{"formula": "AuInTeSe", "sg": "P4mm", "xc": "TPSS", "electronic density of states near the Fermi level (within about 0.2 eV) [states/eV per atom]": 0.393}
{"formula": "Hf2N2Se", "sg": "P63/mmc", "case": "-0.8% biaxial strain in the (0001) plane", "xc": "PET-OMat-S (machine-learned potential)", "strain energy per atom [meV per atom]": 2.045, "average in-plane stress (tensile positive) [GPa]": -2.737}